Simulation summary

Crystal	Symmetry	Case	Method	Remark	Result
second transition state in the aqueous oxidation of the Si-Ge bond of Si(GeH3)F2-GeH3 (a cluster model of SiGe) by HO2⁻	-	3 further explicit waters, etchant at 1 mol/L, multistep oxidation; at this point: Ge-O forms, Si-Ge breaks, O-O breaks and H transfer	B3LYP-D4/C-PCM	-	Si(central)–Ge(leaving) bond length 2.547 Å; unsigned wavenumber of the imaginary mode 411 cm^-1
the reaction CH3NC(CH2)NCH2* → CH3NC(CH2)N* + CH2* on Si-terminated NiSi2(111)	-	-	harmonic transition-state theory on rev-vdW-DF2	this method missed its lab check on barriers	base-10 logarithm of the forward reaction rate constant in s⁻¹ at 200 °C 2.5; base-10 logarithm of the forward reaction rate constant in s⁻¹ at 300 °C 4.3; base-10 logarithm of the forward reaction rate constant in s⁻¹ at 400 °C 5.6; log10(k_rev/s⁻¹) at 300 °C, per site at unit coverages 4.9
antipolar Pbca ZrO2 co-doped with 6.25% Gd and 3.12% Si on the cation sublattice and charge-compensated by 1.56% vacancies on the O sublattice	-	σ = 0, single SQS configuration, Zr29Gd2SiO63	PBEsol	not checked against measurements; 4f levels left out	computed band-gap energy (counting any defect levels) 3.74 eV
single Mo atom adsorbed on a pseudomorphic Ag bilayer on W(110)	-	-	transition-state theory on RPBE with r2SCAN+rVV10's prefactor	not checked against measurements; the added element's arrangement is assumed	single-path hopping rate in the most favourable direction at 25 °C 3.1e+08 s⁻¹; single-path hopping rate in the most favourable direction at 100 °C 1.8e+09 s⁻¹; single-path hopping rate in the most favourable direction at 250 °C 1.4e+10 s⁻¹; single-path hopping rate in the most favourable direction at 400 °C 4.2e+10 s⁻¹
CH2NH2(ads) on the mixed Sc–Si termination of ScSi(010) (unit cell edges c < a < b)	-	-	RPBE//rev-vdW-DF2	the same calculation in rev-vdW-DF2 missed its lab check	ΔE_form with CH4, NH3 and H2 gases as the energy reference 0.99 eV
zinc-blende-type ZnO alloyed with Be at a cation fraction of 50%	-	σ = 0, single SQS configuration, Zn24Be24O48	r2SCAN	not checked against measurements	unit-cell edge length a 4.170 Å
formation of SiI* and dmap* from SiIOCH(CH2N(CH3)2)(CH3)* on the Ni-terminated (100) facet of δ-Ni2Si (indexed with b < a < c)	-	dmap: 1-dimethylamino-2-propoxide	harmonic transition-state theory on rev-vdW-DF2	this method missed its lab check on barriers; further bonds break past the saddle	base-10 logarithm of the forward reaction rate constant in s⁻¹ at 200 °C 2.1; base-10 logarithm of the forward reaction rate constant in s⁻¹ at 300 °C 3.9; base-10 logarithm of the forward reaction rate constant in s⁻¹ at 400 °C 5.2
amorphous In-Ga-Zn oxide (In:Ga:Zn = 1:2:1)	-	O atom (bonded to 1 In, 2 Ga and 1 Zn; 2.83 Å from the defect) at an O vacancy holding two H (charge +2; as one H on metal and a hydroxyl; the missing O was bonded to 1 In, 2 Ga and 1 Zn; nearest metals Ga at 1.7 Å, Ga at 2.2 Å, In at 2.4 Å, Zn at 2.5 Å and Zn at 3.6 Å)	HSE06 on r2SCAN geometries	such values missed their lab check; a learned potential made the glass	¹⁷O quadrupole coupling constant (C_Q) 1.97 MHz
electron-induced dipolar dissociation of gaseous PH(NH2) into PH⁺ and NH2⁻	-	-	PBE0-D3(BJ)//ωB97X-D3(BJ)	not checked against measurements; a structure keeps a stray imaginary mode	thermochemical reaction threshold ΔE(0 K) 13.00 eV
Si27C18O45H54 supercell representing low-k OSG (SiCOH) with 2 terminal methyls per 3 Si	-	one NH3 molecule, at rest in the lowest-energy site of one cell, centered 2.11 Å from the nearest atom of the pristine glass, shortest H–H contact 2.22 Å	r2SCAN+rVV10	the glass is a bond-switching model	highest harmonic vibrational wavenumber of the guest in the rigid glass 3560 cm^-1; 2nd highest harmonic normal-mode frequency of the gas species with the glass network fixed 3550 cm^-1; 3rd highest harmonic frequency of the guest (host atoms fixed) 3440 cm^-1; harmonic wavenumber ν̃ of the 4th highest guest mode in a rigid glass matrix 1650 cm^-1; harmonic wavenumber ν̃ of the 5th highest guest mode in a rigid glass matrix 1640 cm^-1; harmonic wavenumber ν̃ of the 6th highest guest mode in a rigid glass matrix 1100 cm^-1
elemental silicon (Si)	-	Y on a lattice site, energetically preferred configuration in each charge state	HSE06	-	minimum principal component of the elastic dipole tensor for q = 0 (positive = expansive) 4.8 eV; median of the three elastic dipole tensor eigenvalues for the defect with charge 0 (positive when the crystal tends to expand) 6.1 eV; P_1 in the 0 charge state (elastic dipole principal values ordered P_1 ≥ P_2 ≥ P_3, positive for dilatation of the crystal) 10.1 eV
removal of one bromine atom from an isolated SiH2ClBr molecule to leave SiH2Cl	-	-	CCSD(T)//ωB97X-D3(BJ)	not checked against measurements	BDE at 0 K 3.96 eV
OH-covered a-SiO2 with 4.1 OH nm⁻²	-	reaction O-H* + SiHCl3 → O-SiHCl2* + HCl (first ligand exchange), 1.45 nm² surface cell	transition-state theory on ωB97M-V//r2SCAN+rVV10 with a CCSD(T) cluster correction	r2SCAN+rVV10 missed its lab check on barriers; one patch of a glass that a learned potential made	log10 of the gas-surface reaction rate in s⁻¹ per free site at a reactant gas pressure of 1 Torr and 100 °C -6.1; log10 of the gas-surface reaction rate in s⁻¹ per free site at a reactant gas pressure of 1 Torr and 200 °C -4.7; log10 of the gas-surface reaction rate in s⁻¹ per free site at a reactant gas pressure of 1 Torr and 300 °C -3.9; log10 of the gas-surface reaction rate in s⁻¹ per free site at a reactant gas pressure of 1 Torr and 400 °C -3.2; log10 of the rate coefficient in s⁻¹ for crossing the barrier out of the adsorbed state at 100 °C -3.0; log10 of the rate coefficient in s⁻¹ for crossing the barrier out of the adsorbed state at 200 °C 0.0
the reaction CHCCHCHC* → CCHCHC* + CH* on Ir(111)	-	-	rev-vdW-DF2	this method missed its lab check; no saddle, as the path falls straight to the products	energy barrier of the proposed pathway from the adsorbed reactant 0.94 eV
Sc at the (10-12)[1-210] symmetric tilt grain boundary in hcp Ru	-	one solute atom per 0.69 nm²	PBEsol	the same calculation in r2SCAN missed its lab check	E_seg at the most favorable segregation site, relative to a substitutional site in bulk Ru (negative if bound) -0.88 eV
C2H4 on fluorinated β-Ga2O3(010) (2.9 terminal F and 8.7 bridging F per nm²)	-	molecular adsorption, coverage 0.73 nm⁻²	HSE06-D3//r2SCAN+rVV10	not checked against measurements; the surface is metastable, as it has a lower form; a bond of the surface opens	adsorption energy, defined as E(adsorbate/surface) − E(surface) − E(free adsorbate) -0.74 eV
Bi2 cluster on Ta(110)	-	lowest total energy among the structures sampled, no cluster-surface reaction	PBEsol	the same calculation in r2SCAN+rVV10 missed its lab check	energy released per atom when isolated adatoms aggregate into the cluster (positive if exothermic) 0.06 eV; single-atom removal energy, referenced to an isolated adatom on the surface 0.11 eV; binding energy per atom relative to free atoms (positive = bound) 4.47 eV
process Si(OH)3(OCH3) + H2O → CH3OH + Si(OH)4 in the aqueous phase	-	1 molar in pure water, molecules treated as undissociated, explicit solvent omitted	PBE0-D3(BJ)/SMD//B3LYP-D4	checked against only a few measurements	Δ_rG(25 °C) -10.3 kJ mol⁻¹
aqueous cleavage of the Si-O bond of Si(CH(CH3)2)(OH)2-OSiH3 (a cluster model of a low-k film or a silane's monolayer) by water	-	neat H₂O, associative path, 3 added explicit H₂O	ωB97M-V/C-PCM//B3LYP-D4	this method missed its lab check	ΔG of the reactant complex vs. separated reactants (25 °C) 10.1 kJ mol⁻¹; ΔG of the adduct intermediate with respect to the separate reactants at 25 °C 117.4 kJ mol⁻¹; G_rel of the product complex (25 °C, reference: infinitely separated reactants) 35.5 kJ mol⁻¹
amorphous InGaZnO4	-	O atom (bonded to 2 In and 1 Ga; 3.83 Å from the defect) at an O vacancy holding one H (charge -1; as H on metal; the missing O was bonded to 3 In; nearest metals In at 1.9 Å, In at 2.0 Å, In at 2.2 Å, Zn at 3.0 Å and In at 3.1 Å)	r2SCAN	such values missed their lab check; a learned potential made the glass; it may ionize in a larger cell; metals trap two of the electrons, and in HSE06 such forms are almost never as stable as charge +1	¹⁷O quadrupole coupling constant (C_Q) 5.63 MHz; electric field gradient asymmetry parameter 0.58
SrTiO3 in the perovskite structure with 2 La and 2 Sc substituting for Sr and Ti, respectively, per 8 f.u.	-	monoclinic Cc, single special quasirandom structure at zero stress, pseudocubic axes a ≤ b ≤ c	LDA	not checked against measurements; the cell is polar, so this may be a frozen ferroelectric's response; its symmetry isn't settled; omits the quantum motion that keeps real SrTiO3 non-polar; includes local shifts around the defects	point-charge polarization with formal ionic charges 15.1 μC/cm²
HfO2	Pca21	interstitial Ni, in the lowest form on its migration path	r2SCAN	not checked against measurements	Ω_rel at q = 0 7.8 Å³
cubic PdBaSi	P2_13	r2SCAN-relaxed structure	LAK + Boltzmann transport with a constant mean free path	the same calculation in r2SCAN missed its lab check	apparent Hall density at T = 295 K based on the magnitude of the average R_H 0.414 ×10²² cm⁻³; Hall mobility μ_H at 295 K per nanometer of mean free path 3.24 cm²/(V s)
HCl-covered MgO(100) (8.5 HCl/nm², initially bare)	-	reaction HCl(g) → HCl(surface, split or whole), 1.41 nm² surface cell	rev-vdW-DF2//r2SCAN+rVV10	not checked against measurements; a rebuilt layer, which a real surface needn't reach	mean ΔE_rxn from zero up to this coverage -1.14 eV; average reaction energy from 5.7 per nm² to this coverage -1.08 eV
gaseous IrO2Cl⁺	-	doublet, cation of: chlorodioxoiridium	ωB97X-D3(BJ)	-	ω_1 (harmonic, 6 modes in ascending order) 153 cm^-1; ω_2 (harmonic, 6 modes in ascending order) 176 cm^-1; ω_3 (harmonic, 6 modes in ascending order) 295 cm^-1; ω_4 (harmonic, 6 modes in ascending order) 496 cm^-1; ω_5 (harmonic, 6 modes in ascending order) 960 cm^-1; ω_6 (harmonic, 6 modes in ascending order) 1122 cm^-1
gaseous GaF3(thf)	-	name: trifluoro(tetrahydrofuran)gallium	ωB97M-V//ωB97X-D3(BJ)	-	O 2p character of the orbital vacated on vertical ionization 56 %; H 1s character of the orbital vacated on vertical ionization 21 %; C 2p character of the orbital vacated on vertical ionization 16 %; F 2p character of the orbital vacated on vertical ionization 4 %; root-mean-square (RMS) radius of the orbital from which the electron is removed in vertical ionization 1.6 Å
bare Mo(110)	-	reaction Ta(NMe2)5 → TaC8H23N4* + C2H6N* + H* (in which further bonds part too; Ta(NMe2)5 = pentakis(dimethylamido)tantalum), 1.12 nm² cell	optB88-vdW//r2SCAN+rVV10	r2SCAN+rVV10 missed its lab check on barriers; a lower path may exist; other bonds change too	ΔE‡ relative to the separated reactants -1.65 eV
gas-phase dissociative electron attachment e⁻ + TeCl(NHMe) → TeCl⁻ + NHMe	-	-	B2GP-PLYP-D3(BJ)//ωB97X-D3(BJ)	not checked against measurements	thermochemical reaction threshold ΔE(0 K) -0.08 eV
gas-phase dissociative electron attachment e⁻ + GaCl2(Me-amd) → GaCl2 + Me-amd⁻	-	Me-amd: N,N'-dimethylacetamidinato	B2GP-PLYP-D3(BJ)//ωB97X-D3(BJ)	not checked against measurements	thermochemical reaction threshold ΔE(0 K) 2.57 eV
gas-phase ion-pair dissociation e⁻ + BF2I → BFI⁺ + F⁻ + e⁻	-	-	ωB97M-V//ωB97X-D3(BJ)	not checked against measurements	thermochemical reaction threshold ΔE(0 K) 11.15 eV
aqueous conversion of [Cu(C3H5NO2S)(H2O)3] (square pyramidal, doublet, ligand bound by 1 amine N and 1 thiol S) to [Cu(C3H5NO2S)(H2O)3] (trigonal bipyramidal, doublet, ligand bound by 1 amine N and 1 thiol S)	-	ligand, in any protonation state: L-cysteinate	ωB97M-V/SMD//B3LYP-D4 with 12 explicit outer waters and a learned potential's vibrations	not checked against measurements; unsure by about 10 kJ/mol	Gibbs energy change under standard-state conditions at 25 °C 19.0 kJ mol⁻¹
the gas-phase reaction ZrCp2Cl2 → ZrCp2Cl + Cl	-	-	a collision-limit estimate on r2SCAN-D4//PBE0-D3(BJ) with Lindemann falloff	not checked against measurements	lg(k_upper / s⁻¹) at 300 °C, 100 Pa of N2 -21.5